Calculated properties

DFT (PBE) gives TiO2(B) (space group C2/m, #12) (-2% [010] uniaxial strain) an energy relative to the unstrained structure of 3.595 meV per atom and a uniaxial stress σ (positive in tension) of -4.537 GPa.

MACE-MPA-0 (machine-learned potential) predicts that ordered Sr0.5Ca0.5TiO3 (space group P4/mmm, #123) has a volume per atom of 12 Å³/atom.